Simulation summary

HSE12 predicts that the Co-Fe-Pt-Ni compound Co₄FePtNi₁₂ (space group No. 2) has a net moment of 1.21 μB per atom.
HSE12s gives the Fe-Ir-Cu compound FeIr₆Cu (space group No. 123) (-3.6% uniaxial strain along [110]) a net moment of 0.84 μB per atom.